- monoclinic HfO2 in P21/c, Sr on Hf's site next to interstitial H, charge 0, spin 1/2, about C1 symmetry, nucleus: O with 2 Hf at 2.03 to 2.10 Å, 1 O at 2.08 Å and 1 Sr at 2.36 Å, with the most spin: r²SCAN on HSE06 geometries (remark: this charge is never the stable one; in a test radical the isotropic part was over 25% off the all-electron value) isotropic part of the ¹⁷O hyperfine tensor -83.0 MHz, ¹⁷O anisotropic HFCC A$_{aniso}$ (A∥ = A$_{iso}$ + 2A_aniso) -86.6 MHz
- Mo(110), with half a layer of O in threefold hollows (2×1), one impact of a neutral 50 eV Ar atom, incident at 55° from the normal, on a line that passes 1.28 Å from O 1.1 Å above the top and 1.56 Å from Mo at the top, slab at 0 K: r2SCAN (remark: not checked against measurements; one trajectory, not a mean) ΔE from the pre-impact slab and free projectile to the relaxed slab and everything that left it, at rest 2.31 eV
- adsorbate-free Rh(111) surface, ordered monolayer of the phosphonic acid C11H25O4P (R-PO(OH)2 → RPO3H* + ½ H2, R = 11-hydroxyundecyl), grafting density 3.22 molecules/nm², 1 per simulation cell: rev-vdW-DF2 number of gauche torsions along the tails, N$_g$ 0 per cell, avg. no. of bonds to substrate 2 per molecule, average O–Rh bond length (molecule–surface) 2.12 angstrom
- thermal ALD of Pt on Pt(111) from PtF6, then HCOOH, doses: 10 Pa for 2 s then 100 Pa for 10 s, with 5 s purges: a mean-field microkinetic model on r²SCAN+rVV10//rev-vdW-DF2 (worse than guessing on published processes) (remark: this model missed its lab check; self-limited growth; the outcome rests on a by-product's vapour pressure, which is very unsure) net growth per cycle of platinum at a deposition temperature of 200 °C 3.1 atoms/nm²
- amorphous InGaZnO$_4$ quenched at 270 K/ps, Zn atom (neighbours O at 1.86, 1.88 and 2.00 Å; nearest metal In at 2.82 Å; 4.59 Å from the defect) at an O vacancy holding one H (charge 0; as H on metal; the missing O was bonded to 1 In and 2 Ga; nearest metals Ga at 1.7 Å, Ga at 1.7 Å, Zn at 2.9 Å, In at 3.4 Å and Zn at 3.5 Å): r2SCAN (remark: not checked against measurements; a learned potential made the glass; the isotropic part lacks core polarization; this form is never the stable one in HSE06) Fermi contact term a$_{iso}$ for ⁶⁷Zn 91.0 MHz, zinc-67 principal hyperfine parameter A of smallest magnitude 79.0 MHz, principal ⁶⁷Zn HFCC (middle in magnitude) 84.0 MHz, principal value of A(⁶⁷Zn) with the largest magnitude 111 MHz
- m-HfO$_2$(010) with TiN(001) top and bottom electrodes and 7.5 additional O atoms per nm², Hf atom (bonded to 6 O at 2.06 to 2.19 Å; 2.5 Å from the defect's centre; 3.0 Å into the monoclinic HfO2(010) from the electrode's outer plane) at C on O's site (1.0 Å outside the electrode's outer plane) in a stack: LAK ΔSCF on r²SCAN geometries (remark: atoms' shifts narrowly missed their lab check; one small model of the interface; includes a wider rearrangement of the stack; atoms move off their sites; the shift's zero is unsure by a few tenths of an eV; the frozen core made Hf's shifts 21% too large in test molecules) ΔBE(Hf 4f) vs. the defect-free m-HfO$_2$(010) mean at 3–5.5 Å from the metal -0.17 eV
- zirconium nitride (ZrN) in Fm-3m, cubic, Rh diffusing by the vacancy mechanism, occupying the N lattice site, associated with a missing N atom: PBEsol on r²SCAN geometries (remark: the same calculation in r2SCAN missed its lab check) activation energy of diffusion at a fixed vacancy concentration 3.28 eV
- gas-phase insertion pathway from CoCl$_2$ + SiCl$_2$ to Co(SiCl$_3$)Cl: CCSD(T)//ωB97X-D3(BJ) (remark: the same calculation in ωB97M-V missed its lab check on transition metals' reaction enthalpies; a ground state's spin is unsure) Δ$_r$H(298 K) -94.8 kJ/mol